First-principles data

Crystal  Space group  Theory  Result
Ba5Ga  No. 123  GGA-PBEsol  stiffness matrix element C33 14.80 GPa; stiffness matrix element C44 8.95 GPa; VRH Poisson's ratio 0.228; polycrystalline longitudinal sound velocity 2.201 km s⁻¹; transverse wave speed c_T in a polycrystalline solid 1.307 km s⁻¹; Θ_D (elastic) 118.1 K
tetragonal BiOI  No. 129  rVV10  stiffness matrix element C33 33.07 GPa; stiffness matrix element C44 13.11 GPa; VRH Poisson's ratio 0.266
NaLi2AcP2  No. 164  GGA-PBEsol  stiffness matrix element C33 95.49 GPa; stiffness matrix element C44 46.61 GPa; VRH Poisson's ratio 0.184; polycrystalline longitudinal sound velocity 4.895 km s⁻¹; transverse wave speed c_T in a polycrystalline solid 3.044 km s⁻¹; Θ_D (elastic) 369.5 K
AgAlS2  No. 156  GGA-PBEsol  stiffness matrix element C33 196.5 GPa; stiffness matrix element C44 24.24 GPa; VRH Poisson's ratio 0.322; polycrystalline longitudinal sound velocity 5.415 km s⁻¹; transverse wave speed c_T in a polycrystalline solid 2.777 km s⁻¹; Θ_D (elastic) 354.3 K